First-principles data

Calculations on GaPSeS3 (P21/c) with r2SCAN+rVV10 yield a formation enthalpy of -0.47 eV per atom.

With DFT (PBEsol), we obtain for CaPd3Si2 (No. 191) a formation enthalpy of -0.80 eV per atom.

Calculations on beta-NbRu with r2SCAN meta-GGA yield a formation enthalpy of -0.21 eV per atom.

With r2SCAN+rVV10, we obtain for Be2N2Ti (No. 164) a formation enthalpy of -1.28 eV per atom.